First-principles data

DFT (r2SCAN) run on RbCl2 in C2/m finished: formation energy per atom = -1.53 eV/atom
DFT-PBEsol run on rock salt tin telluride, -1% biaxial strain in the (111) plane (remark: doubtful: the k-mesh, or the interpolation on it, may be too coarse) finished: softest optical mode frequency at q = 0 (negative if unstable) = 25.06 cm^-1
DFT (LDA) run on Sr2SeH2 in I4/mmm, on the lattice of Sr2TeH2 finished: ⟨ε_∞⟩ = 5.195, zero-frequency electronic refractive index (directional average) = 2.279, double refraction (n_e − n_o) = 0.004
DFT (LDA) run on ordered Cd0.5Zn0.5Se0.25Te0.75 in R3m finished: formation energy per atom = -0.31 eV/atom